First-principles data

We ran PBE on intermetallic CuNi2AuSn2 (space group P-3m1) (lattice parameters set to CuPd2AuSn2 values) and found that its theoretical band gap is 0.00 eV.